Calculated properties

| Compound | Symmetry | System | Method | Remark | Result |
|---|---|---|---|---|---|
| diamond cubic silicon | - | Ca(i) defect, charge 0, spin 1, about C3v symmetry, nucleus: Si with 4 Si at 2.35 to 2.36 Å, 5.99 Å from the atom with the most spin, mean of 3 alike | hybrid DFT (HSE06) | probably depends on the cell's size | ∫(ρ↑ − ρ↓) dV over the atom's Voronoi cell 0.008 electrons; atomic s spin population ρ_s (PAW sphere) 0.003 electrons |
| diamond (carbon) | - | Au(C) defect, charge 0, spin 3/2, about Td symmetry, nucleus: Au with 4 C at 1.91 Å, part of the defect and with the most spin | PBEsol on HSE06 geometries | - | ∫(ρ↑ − ρ↓) dV over the atom's Voronoi cell 0.625 electrons |
| B1 magnesium oxide | - | V(O)–Ti(Mg), charge 0, spin 1, about C4v symmetry, nucleus: Ti with 5 O at 2.14 to 2.27 Å, part of the defect and with the most spin | PBEsol on HSE06 geometries | - | ∫(ρ↑ − ρ↓) dV over the atom's Voronoi cell 1.551 electrons |
| cubic yttrium oxide | - | H(i)–Al(Y), charge 0, spin 1/2, on the Y site with 6 O at a mean 2.28 Å, about C1 symmetry, nucleus: Y with 6 O at 2.20 to 2.46 Å, 3.97 Å from the atom with the most spin | r²SCAN on HSE06 geometries | this charge is never the stable one | ∫(ρ↑ − ρ↓) dV over the atom's Voronoi cell 0.011 electrons |
| monoclinic HfO2 | P21/c | Ba on Hf's site next to W on Hf's site, charge -2, spin 1, about C1 symmetry, nucleus: Hf with 7 O at 2.04 to 2.24 Å, 3.35 Å from the atom with the most spin | hybrid DFT (HSE06) | - | ∫(ρ↑ − ρ↓) dV over the atom's Voronoi cell 0.005 electrons; integrated d spin density inside the atomic PAW sphere 0.004 electrons |
| zinc-blende gallium arsenide | F-43m | V(As)–Ga(As), charge 0, spin 1/2, about C1 symmetry, nucleus: Ga with 1 Ga at 2.41 Å and 3 As at 2.45 to 2.50 Å, 2.41 Å from the atom with the most spin | hybrid DFT (HSE06) | - | ∫(ρ↑ − ρ↓) dV over the atom's Voronoi cell 0.021 electrons; atomic s spin population ρ_s (PAW sphere) 0.003 electrons; p contribution to the site's PAW-sphere spin magnetisation 0.007 electrons; integrated d spin density inside the atomic PAW sphere 0.005 electrons |
| 4H-silicon carbide | P63mc | pair made of a vanadium-for-Si substitution and a Cl-for-C substitution, 4H polytype, charge +1, spin 3/2, on the quasi-cubic site of C and the quasi-cubic site of Si, about Cs symmetry, nucleus: Si with 3 C at 1.83 to 1.84 Å, 1 Cl at 2.55 Å and 2 Si at 2.61 to 2.63 Å, 4.05 Å from the atom with the most spin | PBEsol on HSE06 geometries | - | ∫(ρ↑ − ρ↓) dV over the atom's Voronoi cell 0.284 electrons |
| zinc-blende GaP | F-43m | Cd on Ga's site next to Zn on Ga's site, charge -1, spin 1/2, about Cs symmetry, nucleus: P with 4 Ga at 2.36 to 2.37 Å, 7.55 Å from the atom with the most spin | PBEsol on HSE06 geometries | - | ∫(ρ↑ − ρ↓) dV over the atom's Voronoi cell 0.026 electrons |
| rutile (titanium dioxide) | - | vanadium-for-Ti substitution, charge -1, spin 1, about D2h symmetry, nucleus: Ti with 6 O at 1.89 to 2.00 Å, 2.92 Å from the atom with the most spin, mean of 2 alike | DD-PBE0 on HSE06 geometries | - | ∫(ρ↑ − ρ↓) dV over the atom's Voronoi cell 0.023 electrons |
| rutile tin dioxide | - | Sb(Sn)–Ga(Sn), charge +1, spin 1/2, about Cs symmetry, nucleus: Sn with 6 O at 2.05 to 2.09 Å, 4.72 Å from the atom with the most spin, mean of 2 alike | r²SCAN on HSE06 geometries | - | ∫(ρ↑ − ρ↓) dV over the atom's Voronoi cell -0.001 electrons |
| alpha-alumina | - | Si(Al)–Hf(Al), charge +1, spin 1/2, about C3 symmetry, nucleus: Al with 6 O at 1.81 to 2.01 Å, 3.8 Å from the atom with the most spin, mean of 3 alike | hybrid DFT (HSE06) | this charge is never the stable one | ∫(ρ↑ − ρ↓) dV over the atom's Voronoi cell 0.003 electrons; atomic s spin population ρ_s (PAW sphere) 0.001 electrons; p contribution to the site's PAW-sphere spin magnetisation 0.001 electrons; integrated d spin density inside the atomic PAW sphere 0.001 electrons |
| beta-silicon nitride | - | Ag(i) defect, charge -2, spin 1/2, about Cs symmetry, nucleus: Si with 4 N at 1.80 to 1.92 Å and 1 Si at 2.37 Å, with the most spin, mean of 2 alike | PBEsol on HSE06 geometries | this charge is never the stable one | ∫(ρ↑ − ρ↓) dV over the atom's Voronoi cell 0.180 electrons |